First-principles data

monoclinic HfO2 in P21/c, Lu on Hf's site, charge +1, spin 1, about C1 symmetry, nucleus: O with 2 Hf at 2.14 to 2.17 Å and 1 Lu at 2.35 Å, with the most spin / r²SCAN on HSE06 geometries (remark: a lower, rearranged state exists; in a test radical the isotropic part was over 25% off the all-electron value) / ¹⁷O isotropic hyperfine coupling constant: -40.3 MHz / ¹⁷O dipolar hyperfine coupling T (A∥ = a_iso + 2T): -51.3 MHz
baddeleyite (ZrO₂), Ti_Zr-N_O associate, charge 0, spin 1/2, on the O site with 3 Zr at a mean 2.09 Å, about C1 symmetry, nucleus: O with 3 Zr at 2.14 to 2.23 Å and 1 Ti at 2.35 Å, 2.91 Å from the atom with the most spin / DD-PBE0 on HSE06 geometries (remark: this charge is never the stable one) / ¹⁷O isotropic hyperfine coupling constant: -7.99 MHz / ¹⁷O dipolar hyperfine coupling T (A∥ = a_iso + 2T): -3.04 MHz / ¹⁷O quadrupole coupling constant: -1.30 MHz / atomic spin population (Voronoi partitioning): 0.018 electrons